Crystal & Space group & System & Functional & Remark & Result & experiment \\
\hline
Ti$_{2}$TaGe & P4/mmm, tetragonal & (110) slab, 7.0-Å-thick slab & r2SCAN+SOC & - & work function 4.5 eV & - \\
SrFe2O6 & P-31m & - & DFT (PBEsol) & doubtful: two programs disagree under PBEsol & formation energy -1.6 eV/atom & - \\
Cd$_{2}$HgTe$_{3}$ & Cmc2$_{1}$, orthorhombic & (110) slab, 13.8-Å-thick slab & r2SCAN meta-GGA & - & calculated band gap 1.4 eV & - \\
BiSbSeTe$_{2}$ & - & Ge substitutional on Sb in a sheet, 1 out of 7 & HSE12s & doubtful & ionization potential 5.6 eV & - \\
YCo$_{2}$In & Pmma, orthorhombic & (001) slab, 21.2-Å-thick slab & DFT (PBEsol) & - & mean distance to the nearest neighbour 2.523 Å; distance between the film's outermost nuclei 18.93 Å; shortest distance between two atoms 2.395 Å & - \\
D03 triiron aluminide & - & Pb substitutional on Al, 25% Pb-doped & TM & - & density of states within about 0.4 eV of the Fermi level 0.892 states/eV per atom; spin polarisation near the Fermi level -40.14 %; net spin moment of the cell 25.19 μB; largest spin moment on one atom 2.487 μB & - \\
Y$_{3}$RhIn$_{2}$Al$_{3}$ & P31m, trigonal & Si substitutional on Al, 1 out of 9 & DFT-LDA & - & density of states within about 0.4 eV of the Fermi level 0.406 states/eV per atom & - \\
ordered Mg$_{0.5}$Cd$_{0.5}$O & Pmmn, orthorhombic & - & MACE-MPA-0 (machine-learned potential) & - & formation energy -1.9 eV/atom & - \\
La$_{3}$PdSn$_{3}$Ge$_{2}$ & P$\bar{6}$2m, hexagonal & (10$\bar{1}$0) slab, 19.8-Å-thick slab & HSE06 hybrid DFT & - & work function 2.6 eV & - \\
Hg$_{3}$STe$_{2}$ & I$\bar{4}$m2, tetragonal & As substitutional on S, 1 out of 5 & AM05 & doubtful & net spin moment of the cell 0.498 μB; largest spin moment on one atom 0.069 μB & - \\
La6Pd3PtGe4 & C2 & - & HSE06 hybrid DFT & - & formation energy -1.0 eV/atom & - \\
ScPdSi & P-6m2 & (11-20) surface, 8.4 Å film & HSE06 hybrid DFT & - & work function 4.0 eV & - \\
rhombohedral nickel carbide & - & - & HSE06 hybrid DFT & - & density of states within about 0.4 eV of the Fermi level 0.360 states/eV per atom & - \\
Mg$_{12}$PtIn$_{3}$ & P4/mmm, tetragonal & neutral Pt self-interstitial, 32-atom supercell, elemental reference states & r2SCAN meta-GGA & - & formation energy -0.7 eV & - \\
SrTaNO2 & P4mm & neutral Sr vacancy, 30-atom cell & DD-RSH-CAM & - & calculated widest gap near the Fermi level 1.639 eV; calculated gap between filled and empty levels 0.830 eV; largest spin moment on one atom 0.618 μB & undoped SrTaNO2 (perovskite, I4/mcm): optical gap = 2.1 eV (powder, 298 K, diffuse reflectance onset) \\
FePd2Ni6 & C2/m & (010) surface, 3.6 Å film & r2SCAN meta-GGA & - & work function 4.8 eV & - \\
LaFeIrSi$_{2}$ & I$\bar{4}$m2, tetragonal & Ca substitutional on La, 1 out of 5 & TM & - & density of states within about 0.4 eV of the Fermi level 0.544 states/eV per atom & - \\
LaY2AlC & P2/m & Ba substituting for La, 1 in 6 & r2SCAN+SOC & - & density of states within about 0.4 eV of the Fermi level 0.546 states/eV per atom & - \\
LaPd$_{2}$Al$_{4}$Si & P4/nmm, tetragonal & - & HSE06 hybrid DFT & - & density of states within about 0.4 eV of the Fermi level 0.284 states/eV per atom & - \\
stannite-type copper zinc germanium selenide & - & Si substitutional on Zn, 1 out of 4 & r2SCAN meta-GGA & - & lattice constant a 5.641 Å; lattice constant c 11.09 Å; mean distance from the doped site to its 4 nearest neighbours 2.310 Å; change in volume per atom 1.273 % & - \\
TiAl & Pmma & (010) surface, 9.7 Å film & DFT (PBEsol) & - & work function 4.0 eV & - \\
YScPt & P31m, trigonal & - & r2SCAN meta-GGA & - & density of states within about 0.4 eV of the Fermi level 0.933 states/eV per atom & - \\
NbCrN & P4/nmm & (101) surface, 11.1 Å film & r2SCAN meta-GGA & - & density of states within about 0.2 eV of the Fermi level 0.484 states/eV per atom & - \\
TaCo$_{6}$Ge$_{6}$ & P6/mmm, hexagonal & (10$\bar{1}$1) slab, 7.5-Å-thick slab & PET-OMat-S (machine-learned potential) & - & surface energy 1.4 J/m2 & - \\